In2Ga3As3Sb2 (Imm2) by HSE06 -> calculated band-gap energy 0.20 eV